Computed values

La atom dissolved interstitially in amorphous Cu50Ta50, geometry-optimized from the largest cavities, site average by r2SCAN (remark: a learned potential made the glass) => Bader charge of La at the saddle point of the lowest-barrier hop 1.04 e, Bader volume of La at the saddle point of the lowest-barrier hop 19.2 Å3, La magnetic moment at the saddle point of the easiest hop 0 μ_B, nearest-neighbor distance of La at the saddle point of the lowest-barrier hop 2.62 angstrom